## Ag [R-3m]
r2SCAN+D3(BJ) results
electronic DOS in a window of about ±0.2 eV centered on the Fermi energy: 0.266 states/eV per atom
average Fermi velocity: 13.79 10⁵ m/s